Computed values

compound, space group, system, lab value, method, remark, result
ILaNa2O6, R-3, ε_biax = -1% in the (11-20) plane, -, GGA-PBEsol, -, volume 14 Å³/atom
BeHg3S4, I-42m, -, -, HSE, -, density 6.871 g/cm³; mean distance to the nearest neighbour 2.289 Å; lattice constant a 5.651 Å; lattice constant c 11.19 Å; mean distance from the S site to its first shell of neighbours 2.128 Å
Na2S2Se2SiZn, Fmm2, ε_biax = +2.4% in the (010) plane, -, r²SCAN, -, static dielectric constant 8
Si2VZr2, P4/mbm, -, -, SevenNet-0 (machine-learned potential), -, shear modulus (Hill average) 50.41 GPa; Young's modulus (Hill average) 136.0 GPa; elastic constant C11 204.5 GPa; elastic constant C12 125.2 GPa; elastic constant C13 129.5 GPa; elastic constant C33 174.8 GPa
CSn2, I-4m2, -, -, LDA, -, density of states within about 0.2 eV of the Fermi level 0.368 states/eV per atom
rocksalt zirconium monosulfide, Fm-3m, -, -, r²SCAN, -, density of states within about 0.2 eV of the Fermi level 0.664 states/eV per atom; mean Fermi velocity 8.315 10⁵ m/s
silicon-III, -, -, "Si (Fd-3m): shear modulus = 64.1 GPa, Young's modulus = 170 GPa, Poisson's ratio = 0.27 (298 K)", GGA-PBEsol, -, shear modulus (Hill average) 61.57 GPa; Young's modulus (Hill average) 150.3 GPa; elastic constant C11 172.2 GPa; elastic constant C12 48.60 GPa; elastic constant C44 61.43 GPa; Poisson's ratio (Hill average) 0.221
GaIr4MgZn2, P4/mmm, -, -, MACE-MPA-0 (machine-learned potential), -, formation energy -0.3 eV/atom
CaCuGeSi2, I4mm, -, -, PET-OMat-S (machine-learned potential), without LO-TO splitting, highest zone-center phonon frequency 287 cm-1
Ta4Cr3RuN4, I4mm, -, -, GGA-PBEsol, doubtful, density of states within about 0.4 eV of the Fermi level 0.468 states/eV per atom
NaTlI2, R3m, -, -, r²SCAN, -, volume 39 Å³/atom
ZrFeNiSi2, I-4m2, -, -, HSE, -, density of states within about 0.2 eV of the Fermi level 0.313 states/eV per atom; shear modulus (Hill average) 125.6 GPa; Young's modulus (Hill average) 310.7 GPa; elastic constant C11 342.6 GPa; elastic constant C12 129.2 GPa; elastic constant C13 118.0 GPa
lithium selenide (Li2Se), Fdd2, -, -, GGA-PBEsol, without LO-TO splitting, highest zone-center phonon frequency 428 cm-1
CLaSi2Ti2, P4/mmm, -, -, GGA-PBEsol, -, bulk modulus 138 GPa
CdY2ScC, P4/mmm, -, -, PET-MAD-S 1.6 (machine-learned potential), -, formation energy -0.5 eV/atom
InGa6P7, R3m, -, -, PBEsol+D3(BJ), doubtful: it includes the strain energy of another functional's geometry, formation energy -0.3 eV/atom